We ran SevenNet-l3i5 (machine-learned potential) on Zr3CN2 (#12) (+3% uniaxial strain along [100], other dimensions held) and found that its E(ε) − E(0) is 12.89 meV atom⁻¹ and its applied uniaxial stress (σ > 0 for tension) is 10.49 GPa.
We ran LDA on Sc2InAlN4 (P2/m) (+1.5% uniaxial strain along [001]) and found that its calculated band gap is 1.31 eV.
When GaSb (Pm-3m) (on the lattice of InSb) is calculated with GGA-PBEsol, the avg. NN distance r_NN is 3.232 angstrom and the mean Ga-site bond distance (CN = 8) is 3.232 angstrom.
When ScBN2 (#123) is calculated with GGA-PBEsol, the mean atomic volume is 9.1 Å^3/atom.
When La3TiAl2O9 (P4/mmm) (+2% uniaxial strain along [110]) is calculated with GGA-PBE, the average transverse strain is -0.534 %.
When RbLiPb2Cl6 (#123) (at 3 GPa) is calculated with GGA-PBE, the lattice parameter a is 5.432 angstrom, the c is 11.04 angstrom, the ρ is 3.670 g/cm³, the avg. NN distance r_NN is 2.928 angstrom and the mean Rb-site bond distance (CN = 12) is 4.078 angstrom.
When MgGeFe4O8 (#216) (spins ferromagnetic) is calculated with GGA-PBEsol, the electronic density of states near the Fermi level (within about 0.4 eV) is 0.451 states/eV per atom, the spin polarisation near the Fermi level is -68.94 % and the maximum atom-resolved spin moment is 3.574 μB.
We ran HSE06@PBE on Cs4InNbBr12 (#166) (+1.6% uniaxial strain along [11-20]) and found that its calculated band gap is 2.06 eV.
We ran GGA-PBEsol on Pb2SnTiO6 (#14) and found that its lattice parameter a is 8.044 angstrom, its unit-cell parameter b is 5.632 angstrom, its c is 5.613 angstrom, its ρ is 8.843 g/cm³, its avg. NN distance r_NN is 2.104 angstrom and its conventional-cell β is 90.31 deg.
We ran EAM (force field) on Co2Ag (I4/mmm) (-1.2% biaxial strain in the (001) plane) and found that its mean atomic volume is 13.2 Å^3/atom.
We ran GGA-PBEsol on GeC3Si6 (#8) and found that its lattice parameter a is 11.39 angstrom, its unit-cell parameter b is 3.335 angstrom, its c is 8.450 angstrom, its ρ is 3.261 g/cm³, its avg. NN distance r_NN is 1.898 angstrom and its conventional-cell β is 118.4 deg.
When TiMoSe4 (#51) (at 3 GPa) is calculated with r²SCAN+rVV10, the calculated band gap is 0.00 eV.